{"formula": "Hf(NEt2)4 adsorbed on bare Ru(0001)", "case": "0.63 intact molecules per nm²", "xc": "r2SCAN+rVV10", "shortest bond length between an Hf atom of the adsorbate and an Ru atom of the surface [Å]": 2.84, "shortest bond length between an N atom of the adsorbate and an Ru atom of the surface [Å]": 2.26, "shortest bond length between an H atom of the adsorbate and an Ru atom of the surface [Å]": 1.99, "largest-magnitude change in Hf-N bond length on adsorption (signed) [Å]": 0.142, "largest-magnitude change in C-N bond length on adsorption (signed) [Å]": 0.050, "largest-magnitude change in C-H bond length on adsorption (signed) [Å]": 0.036}